First-principles data

Calculations on HfO6Pb2Ti (space group P4/mmm, tetragonal) with DFT (PBE) yield a calculated band gap of 2.33 eV.